DFT results

Formula & Symmetry & Case & Functional & Remark & Surface energy σ [J/m2] \\
\hline
SrMg$_2$SnSi(100) slab & I4mm, tetragonal & thickness t = 6.9 Å & PET-MAD-S 1.6 (machine-learned potential) & - & 1.0 \\
CdIn2GeAs4 & I-42m & (100) surface, 9.0 Å film & DFT-PBEsol & - & 0.9 \\
CuZn3Ga & Cmcm & (100) surface, 8.6 Å film & r²SCAN+D3(BJ)-ATM & doubtful: it includes the strain energy of another functional's geometry & 1.1 \\
TiTa5W6 & Immm & (001) surface, 6.8 Å film & EAM (force field) & - & 2.3 \\
InTeS & Cmcm & (110) surface, 11.3 Å film & DFT-r2SCAN & doubtful: it includes the strain energy of another functional's geometry & 0.5 \\
Sr$_2$Mn$_2$SnO$_8$(110) slab & C2/m, monoclinic & thickness t = 10.4 Å & PET-OMat-S+D3(BJ) (machine-learned potential) & - & 1.0 \\
BaO6Br2 & C2/c & (110) surface, 12.3 Å film & MACE-MPA-0 (machine-learned potential) & - & 0.3 \\
Ca$_2$In$_3$(100) slab & Fdd2, orthorhombic & thickness t = 10.8 Å & DFT-HSE06 & doubtful: it includes the strain energy of another functional's geometry & 0.7 \\
SrH$_2$PbO$_2$Br$_2$(010) slab & Cm, monoclinic & thickness t = 6.0 Å & TM & doubtful: it includes the strain energy of another functional's geometry & 0.6 \\
Rb₂PdPtO₄ & Amm2 & (010) facet, 9.7 Å film & SevenNet-l3i5 (machine-learned potential) & - & 0.2 \\
Ru$_3$Ga$_2$Al(100) slab & Cmmm, orthorhombic & thickness t = 6.3 Å & DFT-HSE06 & doubtful: it includes the strain energy of another functional's geometry & 2.1 \\
LiCdInSe$_3$(010) slab & Cm, monoclinic & thickness t = 4.2 Å & r²SCAN+SOC & doubtful: it includes the strain energy of another functional's geometry & 0.3 \\
B3 lithium chloride(110) slab & - & thickness t = 7.7 Å & DFT-HSE06 & - & 0.2 \\
Co$_4$PtAl$_5$(110) slab & P4/mmm, tetragonal & thickness t = 4.0 Å & optB86b-vdW+SOC & doubtful: it includes the strain energy of another functional's geometry & 2.3 \\
Ag2BiSbSe4 & Imma & (110) surface, 5.7 Å film & SG4 & doubtful: it includes the strain energy of another functional's geometry & 0.2 \\
MnAuAg(100) slab & I4mm, tetragonal & thickness t = 5.0 Å & DFT-HSE06 & doubtful: it includes the strain energy of another functional's geometry & 1.2 \\
Pb$_3$CdSeTe$_3$(010) slab & Cm, monoclinic & thickness t = 4.4 Å & DFT-r2SCAN & - & 0.2 \\
Sc2HfGe2 & P4/mbm & (100) surface, 14.2 Å film & DFT-PBEsol & - & 2.0 \\
Ba$_2$AuO$_2$Br(11$\bar{2}$0) slab & R$\bar{3}$m, rhombohedral & thickness t = 4.3 Å & DFT-HSE06 & - & 0.4 \\
AuGaS$_2$(010) slab & Cc, monoclinic & thickness t = 4.2 Å & DFT-HSE06 & - & 0.0 \\
Hf$_2$Nb$_2$CN$_2$(010) slab & Imm2, orthorhombic & thickness t = 11.1 Å & vdW-DF3-opt1 & doubtful: it includes the strain energy of another functional's geometry & 2.0 \\
Sc2AlNbO7 & Cm & (010) surface, 13.3 Å film & DFT (LDA) & doubtful: it includes the strain energy of another functional's geometry & 1.5 \\
InGaAsSb(110) slab & P4mm, tetragonal & thickness t = 8.1 Å & DFT-PBEsol & - & 0.3 \\
LaAu2ZnGa2 & P-3m1 & (11-20) surface, 4.4 Å film & PET-MAD-S 1.6 (machine-learned potential) & - & 1.0 \\